First-principles data

Calculations on Au on Ga's site in wurtzite GaN [P63mc] (charge +1, spin 3/2, about C3v symmetry, nucleus: Ga with 4 N at 1.93 to 1.96 Å, 3.25 Å from the atom with the most spin, mean of 3 alike) with HSE06 yield a CQ(⁶⁹Ga) of 13.2 MHz, an EFG asymmetry (Vxx − Vyy)/Vzz of 0.39, a net spin within the atom's Voronoi cell of 0.002 electrons, a s-orbital spin population in the atom's PAW sphere of -0.003 electrons, a p contribution to the site's PAW-sphere spin magnetisation of -0.003 electrons and a d-orbital spin population in the atom's PAW sphere of 0.007 electrons.